Formula  Space group  Functional  Result
F7O3Os2  P21/c  r²SCAN+rVV10  nearest-neighbour Os–O distance 1.68 Å; nearest-neighbour Os–F distance 1.85 Å
Br6DyKMg  P-31c  r²SCAN+rVV10  effective mass of electrons 2.20 m₀
Sr2AuGeSi2  Fmmm  DFT (r2SCAN)  ⟨q_Bader⟩(Sr) 1.41 e; ⟨q_Bader⟩(Au) -1.26 e; ⟨q_Bader⟩(Ge) -0.81 e; ⟨q_Bader⟩(Si) -0.37 e
Pt2GeSi2  P21/m  DFT (r2SCAN)  electronic density of states N(EF) with SO coupling 0.32 per eV per atom
Cl6MnPb  C2/c  r²SCAN+U+rVV10  effective DOS Nv (T = 300 K) 1.7e+20 cm^-3; spacing between the uppermost valence band and the next one of like spin 0.00 eV; energy spacing ΔE between the α- and β-spin valence-band tops 0.05 eV
CrFe12Ge3  Pm-3m  DFT (r2SCAN)  reflectivity (450 nm) 53 %; reflectivity (550 nm) 65 %; reflectivity (633 nm) 68 %; reflectivity (650 nm) 67 %
Ir3RhY2  R-3m  DFT (r2SCAN)  N_4d(EF) of Y in states/(eV·Y atom) 0.39; N_4d(EF) of Rh in states/(eV·Rh atom) 0.38; N_5d(EF) of Ir in states/(eV·Ir atom) 0.56
CoInTiS3  P21/m  DFT (r2SCAN)  In NQCC (absolute value) 124 MHz; highest-frequency In NQR line 19.1 MHz; EFG tensor eigenvalue Vzz for Ti -2.00 ×10²¹ V/m²; Ti quadrupolar asymmetry parameter ηQ 0.24; Ti NQCC (absolute value) 12.0 MHz; highest-frequency Ti NQR line 2.55 MHz